DFT results

TASK gives tetragonal Cu<sub>2</sub>AuGaSe<sub>4</sub> [I-42m] a density of states within about 0.4 eV of the Fermi level of 0.549 states/eV per atom.
TPSS gives hexagonal TlSb<sub>2</sub> [P6/mmm] a density of states within about 0.4 eV of the Fermi level of 0.504 states/eV per atom.
SOGGA11 predicts that tetragonal Pd<sub>2</sub>B [I4/mcm] has a density of states within about 0.4 eV of the Fermi level of 0.395 states/eV per atom.
LDA gives orthorhombic Hf<sub>2</sub>Al [Cmcm] a density of states within about 0.4 eV of the Fermi level of 0.836 states/eV per atom.
PBEsol predicts that monoclinic Ti<sub>2</sub>PdIrSiGe [P2<sub>1</sub>] (2/2 SL) has a density of states within about 0.4 eV of the Fermi level of 0.609 states/eV per atom.
mBEEF predicts that tetragonal Ca<sub>2</sub>SnPbAsP [P4mm] (1/1 SL) has a density of states within about 0.4 eV of the Fermi level of 0.220 states/eV per atom.
PBEsol gives YPtGe2 [Cmcm] a density of states within about 0.4 eV of the Fermi level of 0.335 states/eV per atom.
HSE06 gives tetragonal Hf<sub>2</sub>TaNbCr<sub>8</sub> [P-4m2] (1/1 SL) a density of states within about 0.4 eV of the Fermi level of 0.406 states/eV per atom.